Computed values

At the PBEsol level, V2Rh2In (I4/mmm, #139) shows a D(E) averaged from about 0.2 eV below to about 0.2 eV above EF of 0.742 states/eV per atom. At the LDA level, Sr2Fe4GeP3 (Amm2) shows a D(E) averaged from about 0.2 eV below to about 0.2 eV above EF of 0.544 states/eV per atom. At the HLE17 level, Au7Co (Fm-3m) (remark: not the ground state) shows a D(E) averaged from about 0.2 eV below to about 0.2 eV above EF of 1.214 states/eV per atom, a spin polarisation near the Fermi level of -78.99 % and a maximum local spin moment of 1.871 μB. According to vdW-DF-cx, CdAg4As2 (R-3m, #166) has a D(E) averaged from about 0.2 eV below to about 0.2 eV above EF of 0.206 states/eV per atom.